Computed values

| compound | system | method | remark | result |
|---|---|---|---|---|
| zinc blende GaAs | complex formed by a substitutional Te impurity at the As site and a Ga-on-As antisite, charge 0, spin 1/2, about Cs symmetry, nucleus: Ga with 1 Ga at 2.39 Å, 2 As at 2.44 Å and 1 Te at 2.77 Å, 2.39 Å from the atom with the most spin | r²SCAN on HSE06 geometries | - | local spin population from Voronoi analysis 0.041 electrons |
| crystalline silicon (Fd-3m) with 7.7×10²⁰ cm⁻³ of magnesium impurities occupying 1.56% of the lattice sites | periodically repeated neutral dopants, lattice constants fixed at the undoped r2SCAN values, no SOC | HSE06 on r²SCAN geometries | not checked against measurements; its carriers are neither clearly free nor bound | doping-induced conduction band edge shift (aligned at the host cores) 0.063 eV; spectral weight P$_{Km}$(k) of the conduction band edge state 96 %; Mg character of the CBM 0.6 %; minority-spin CBM minus majority-spin CBM 0.017 eV |